Q: What does PBEsol give for Cu3 Na1 O2 (P2) (remark: doubtful)?
A: The hole conductivity effective mass (directional harmonic mean) is 1.684 m_e.

Task: estimate the MS1 result for MgZn3Se4 (P3m1).
Answer: hole conductivity effective mass (directional harmonic mean) 0.359 m_e

Task: estimate the r²SCAN result for Mn1 Pb1 Sr2 Te4 (P2/m) (remark: doubtful).
Answer: hole conductivity effective mass (directional harmonic mean) 0.406 m_e

Task: estimate the PBEsol result for Cd3Zn2Se3Te2 (Cm).
Answer: hole conductivity effective mass (directional harmonic mean) 0.155 m_e

Q: What does r²SCAN give for Cl3 Li6 N1 (P-3m1)?
A: The hole conductivity effective mass (directional harmonic mean) is 1.233 m_e.

Task: estimate the r2SCAN+D4 result for In3BiSb4O12 (P1).
Answer: hole conductivity effective mass (directional harmonic mean) 1.598 m_e

Q: What does r²SCAN give for CaSnTe2 (P4/mmm)?
A: The hole conductivity effective mass (directional harmonic mean) is 0.048 m_e.

Q: What does r²SCAN give for ordered RhAsSe0.25S0.75 (R3)?
A: The hole conductivity effective mass (directional harmonic mean) is 0.414 m_e, the maximum phonon frequency at Γ (simulation cell) is 371.9 cm-1 and the mixing energy relative to RhAsS and RhAsSe in the P213 structure is 9.314 meV atom⁻¹.

Q: What does BLYP+D3(BJ) give for Br5 P1 Rb2 (I4mm)?
A: The hole conductivity effective mass (directional harmonic mean) is 1.626 m_e, the Hill shear modulus is 9.03 GPa, the VRH Young's modulus is 23.03 GPa, the elastic stiffness c11 is 27.95 GPa and the elastic stiffness c12 is 9.06 GPa.

Q: What does r²SCAN give for Ir1 O4 Rb4 (C2/m) (remark: doubtful)?
A: The hole conductivity effective mass (directional harmonic mean) is 7.490 m_e.

Q: What does r2SCAN+rVV10 give for Al1 I4 Y1 (C2/m)?
A: The hole conductivity effective mass (directional harmonic mean) is 0.408 m_e.

Task: estimate the r²SCAN result for Sr2LaNbO6 (I4/m) (remark: doubtful).
Answer: hole conductivity effective mass (directional harmonic mean) 2.421 m_e

Task: estimate the TASK result for CsLaPbF6 (P3).
Answer: hole conductivity effective mass (directional harmonic mean) 3.584 m_e

Q: What does r²SCAN give for Ag2 Al1 Sb1 Se4 (I-4)?
A: The hole conductivity effective mass (directional harmonic mean) is 0.585 m_e.

Task: estimate the r2SCAN+D3(BJ) result for Al2 Mg2 S2 Se3 (P-3m1).
Answer: hole conductivity effective mass (directional harmonic mean) 0.586 m_e

Q: What does r2SCAN+SOC give for Al2 Au1 Cu1 Te4 (I-42m)?
A: The hole conductivity effective mass (directional harmonic mean) is 0.182 m_e.

Task: estimate the r²SCAN result for TlSnGaF6 (P3) (remark: doubtful).
Answer: hole conductivity effective mass (directional harmonic mean) 2.279 m_e

Task: estimate the optB88-vdW result for ordered Rb0.75K0.25BrF (Amm2).
Answer: hole conductivity effective mass (directional harmonic mean) 1.968 m_e and mixing energy relative to KBrF and RbBrF in the I4/mmm structure 4.095 meV atom⁻¹

Q: What does PBEsol give for Cs2Be2BrCl5 (Cm) (remark: doubtful: two programs disagree under PBEsol)?
A: The hole conductivity effective mass (directional harmonic mean) is 4.034 m_e.

Q: What does PBEsol give for ordered CaS0.25Se0.5Te0.25 (P-4m2) (remark: doubtful)?
A: The hole conductivity effective mass (directional harmonic mean) is 1.648 m_e.

Task: estimate the HLE16 result for ordered Mg0.2Zn0.8Te0.6Se0.4 (P1).
Answer: hole conductivity effective mass (directional harmonic mean) 0.480 m_e

Q: What does r²SCAN give for YInSe3 (R3c)?
A: The hole conductivity effective mass (directional harmonic mean) is 0.751 m_e.

Q: What does r²SCAN give for Ca1 O6 Ta2 (P4/mmm) (remark: doubtful)?
A: The hole conductivity effective mass (directional harmonic mean) is 1.498 m_e.

Task: estimate the r²SCAN result for LiCaAs (P4/nmm) (remark: doubtful).
Answer: hole conductivity effective mass (directional harmonic mean) 1.311 m_e